{"formula": "F3 O3 V2", "sg": "#1", "xc": "r²SCAN+U", "magnetisation [T]": 0.12}
{"formula": "Cr1 Li4 O9 P2", "sg": "#2", "xc": "r²SCAN+U", "magnetisation [T]": 0.14}
{"formula": "Mn23 Yb6", "sg": "#225", "xc": "r2SCAN", "magnetisation [T]": 0.70, "spin polarisation at Fermi level [%]": -51}
{"formula": "Ag1 Cs1 S3 U1", "sg": "#63", "xc": "r²SCAN+rVV10", "magnetisation [T]": 0.14}
{"formula": "Se4 Sn1 Y6", "sg": "#63", "xc": "r²SCAN+rVV10", "magnetisation [T]": 0.038, "spin polarisation at Fermi level [%]": -11}
{"formula": "Cs3Ac3PuS8", "sg": "R-3m", "xc": "r²SCAN+rVV10", "magnetisation [T]": 0.087}
{"formula": "Sc4CoCu2Ga", "sg": "R-3m", "xc": "r2SCAN", "magnetisation [T]": 0.006, "spin polarisation at Fermi level [%]": -16}
{"formula": "WCr2Rh9", "sg": "R3m", "xc": "r2SCAN", "magnetisation [T]": 0.032, "spin polarisation at Fermi level [%]": 6}
{"formula": "ordered Ca2Mg0.5Zn0.5", "sg": "#216", "xc": "r2SCAN", "magnetisation [T]": 0.005, "spin polarisation at Fermi level [%]": 5}
{"formula": "Co1 Fe6 Mn1", "sg": "#166", "xc": "r2SCAN", "magnetisation [T]": 2.61, "spin polarisation at Fermi level [%]": -44}
{"formula": "Ba2 Sr3 Zn7", "sg": "#189", "xc": "r2SCAN", "magnetisation [T]": 0.017, "spin polarisation at Fermi level [%]": -27}
{"formula": "C12H16I3KMnO15", "sg": "#1", "xc": "r²SCAN+U+rVV10", "magnetisation [T]": 0.10}
{"formula": "Cs5V2Cl12", "sg": "P-1", "xc": "r²SCAN+U+rVV10", "magnetisation [T]": 0.050, "spin polarisation at Fermi level [%]": 100}
{"formula": "Cu2 Fe1 Pd6", "sg": "#12", "xc": "r2SCAN", "magnetisation [T]": 0.46, "spin polarisation at Fermi level [%]": -42}
{"formula": "Co1 Cr1 Ir6", "sg": "#187", "xc": "r2SCAN", "magnetisation [T]": 0.26, "spin polarisation at Fermi level [%]": -22}
{"formula": "Co1 Cr1 Se4", "sg": "#12", "xc": "r²SCAN+rVV10", "magnetisation [T]": 0.25, "spin polarisation at Fermi level [%]": 3}